DFT results

When an Ru atom inserted into amorphous Si3N4 (charge +1, mean over cells' lowest sites) is calculated with r2SCAN (remark: this method missed its lab check; a learned potential made the glass; the guest binds to a flaw of the glass in some cells), the shortest Ru–X distance (X = any atom) is 2.04 Å.